dissociation of MoF6* into MoF5* and F* on the Si-terminated (112) surface of tetragonal MoSi2 precovered with 7.3 F atoms/nm², slab area 1.24 × 10⁻¹⁴ cm² per cell by rev-vdW-DF2 (remark: the surface itself rearranges; the layer rearranges into a higher form than its reference, and a lower one may exist; may include a further rebuilding of the surface; the saddle is mainly another motion than the bond's breaking) → Mo-F bond length in the transition state (breaking bond) 3.20 angstrom, modulus of the imaginary harmonic frequency of the transition structure on a rigid slab 30 cm⁻¹, q_ads(TS), net Bader charge -1.50 e, ZPE(TS) − ZPE(reactant state) 0.00 eV